Compound & Space group & System & Method & Remark & Result \\
\hline
Au2SnP2 & P-3m1 & - & r²SCAN & doubtful & unit-cell parameter c 7.264 angstrom \\
ordered CdSe$_{0.5}$Te$_{0.5}$ & P$\bar{4}$m2 & +3% axial strain in the [100] direction & r²SCAN & - & unit-cell parameter c 6.184 angstrom; mass per unit volume 5.556 g cm⁻³; average nearest-neighbor distance 2.725 angstrom; d$_{min}$(Te–first shell) 2.817 angstrom; longest Te–neighbour distance in the first coordination sphere 2.827 angstrom; average strain perpendicular to the loading direction -1.080 % \\